Si2CN4 (Aea2), point defect Cr(Si) / HSE (remark: this method missed its lab check) / q_max (stable charge states): 1 e